BiRu2O6 (P-31m, trigonal), neutral O vacancy (VO), cell size N_atoms = 27 by optPBE-vdW → electronic DOS in a window of about ±0.4 eV centered on the Fermi energy 0.716 states/eV per atom
MgTi2C (R-3m) by optB88-vdW → electronic DOS in a window of about ±0.4 eV centered on the Fermi energy 0.597 states/eV per atom
diindium pentatelluride (C2/m, monoclinic), freestanding sheet, 4 ML by HISS → ionization energy 5.44 eV
SnGe4Si (Cm, monoclinic), neutral antisite Ge on the Sn sublattice (GeSn) (next to 2 Ge and 2 Si), 36-atom cell, chemical potentials of the pure elements by optB88-vdW (remark: doubtful: it includes the strain energy of another functional's geometry) → defect formation enthalpy ΔH_f -0.34 eV
Co2Sc2Si (C2/c, monoclinic) by r²SCAN → mean atomic volume 15.0 Å^3/atom
CoIr2Ru (I4/mmm, tetragonal) by GGA-PBEsol (remark: doubtful: the cells may be in different spin or electronic states, so their differences needn't come from the stated change) → spin polarisation near the Fermi level 0.62 %, largest atomic spin magnetic moment 0.348 μ_B
InSc2N3 (Pmmm, orthorhombic), neutral Sc vacancy (VSc) (site 2 of 3), cell size N_atoms = 48 by DD-PBE0 (remark: doubtful) → net magnetic moment of the simulation cell (spin only) 1 μ_B
BiSn2In9 (P4/mmm, tetragonal), neutral antisite Bi on the Sn sublattice (BiSn), 24-atom cell, chemical potentials of the pure elements by GGA-PBEsol → defect formation enthalpy ΔH_f 0.07 eV
AlFe2Ti3 (P4/mmm, tetragonal) by PET-OMat-S (machine-learned potential) → elastic modulus C44 63.33 GPa, Hill-averaged Poisson ratio 0.345, speed of sound (longitudinal, polycrystalline) 6.029 km/s, transverse elastic wave velocity in the polycrystal 2.931 km/s, Debye temperature from elastic constants 406.6 K
SiGe (Pnnm, orthorhombic) by r²SCAN → formation energy from the elements 0.01 eV atom⁻¹
Pt4Ni3Sn (I4/mmm), (100) surface, 5.8 Å film by AM05 (remark: doubtful: it includes the strain energy of another functional's geometry) → surface formation energy 2.21 J/m2
KC (I4_1/acd, tetragonal), P at the C position (PC), substitution level 1/16 by PET-OMat-S (machine-learned potential) → ΔE_sub 0.52 eV
BaMgAg (Pnma), (001) surface, 9.0 Å film by rev-vdW-DF2 (remark: doubtful: it includes the strain energy of another functional's geometry) → surface formation energy 0.61 J/m2
In4ScN5 (100) surface (I4/m, tetragonal), thickness t = 14.6 Å by r²SCAN → surface formation energy 1.30 J/m2
W3Ta4 (010) surface (Cm, monoclinic), thickness t = 6.4 Å by r²SCAN → electronic DOS in a window of about ±0.2 eV centered on the Fermi energy 1.010 states/eV per atom
NbW2Mo4 (Fmmm), (100) surface, 6.3 Å film by HSE (remark: doubtful: it includes the strain energy of another functional's geometry) → surface formation energy 3.76 J/m2
Zr2N (10-10) surface (P-3m1, trigonal), thickness t = 14.1 Å by r²SCAN → mean nearest-neighbour (NN) spacing 2.240 Å, film thickness t from the outermost nuclear positions 12.83 Å, minimum interatomic distance 2.128 Å
Ru12W (001) surface (Im-3, cubic), thickness t = 10.7 Å by HISS (remark: doubtful: it includes the strain energy of another functional's geometry) → surface formation energy 3.14 J/m2
Pt6Rh2Ru (010) surface (C2/m, monoclinic), thickness t = 3.9 Å by optPBE-vdW → electronic DOS in a window of about ±0.2 eV centered on the Fermi energy 1.728 states/eV per atom
Al3GaP2Sb2 (Cm, monoclinic) by HSE → calculated energy gap 1.24 eV
Co4ZrP2 (001) surface (P4_2/mnm, tetragonal), thickness t = 5.2 Å by GGA-PBEsol → magnetic moment per atom 0.29 Bohr magnetons per atom
AgLiSO4 (I-4, tetragonal) by GGA-PBEsol → calculated direct gap E_g,dir 3.227 eV
BiAsTe3 (P2_1/m, monoclinic) by GGA-PBEsol → minimum interatomic distance 2.770 Å
Pt2W5Ta (P-4m2, tetragonal) by PET-OMAD-S (machine-learned potential) → mean atomic volume 15.7 Å^3/atom